Calculated properties

[DFT-PBEsol] perovskite KNiF3 in Pm-3m: largest local magnetic moment (spin contribution) = 1.500 μB [experiment: ordered moment 2.2 μB (perovskite, for Ni)]